Calculated properties

gaseous CuCl, name: copper monochloride
functional: PBE0-D3(BJ)//ωB97X-D3(BJ)
vertical ionization energy: 9.94 eV

amorphous In-Ga-Zn oxide (In:Ga:Zn = 2:3:1), O atom (bonded to 2 In and 2 Ga; 3.59 Å from the defect) at interstitial H (charge -1; as a hydroxyl; nearest metals Zn at 2.5 Å, Ga at 2.6 Å, In at 2.8 Å, In at 2.9 Å and In at 3.0 Å)
functional: r²SCAN
remark: not checked against measurements; a learned potential made the glass; metals trap two of the electrons, and in HSE06 such forms are almost never as stable as charge +1; includes a lasting rearrangement of the glass; without the cell's charged background, about 0.2 eV higher per unit of positive charge; with the core hole its sign may differ
initial-state chemical shift of the O 1s binding energy from its mean in the defect-free film: -0.08 eV
initial-state O 1s core-level binding energy shift relative to the same atom in the defect-free structure: 0.16 eV